Computed values

the Pt(1 1 1) surface (Fm3̄m) (6.8 Å slab) was studied in GGA-PBEsol, where its E_vac − EF equals 5.9 eV. In the lab, it shows a work function of 5.79 eV (single crystal, (111) face).